Q: What does HSE06 + spin-orbit coupling give for ZnGeAsP in R3m, No. 160?
A: The undoped Seebeck coefficient (a, 300 K) is -37 μV/K, the undoped Seebeck coefficient (a, 600 K) is -30 μV/K, the undoped Seebeck coefficient (a, 900 K) is -49 μV/K, the undoped Seebeck coefficient (c, 300 K) is -67 μV/K, the undoped Seebeck coefficient (c, 600 K) is -69 μV/K and the undoped Seebeck coefficient (c, 900 K) is -116 μV/K.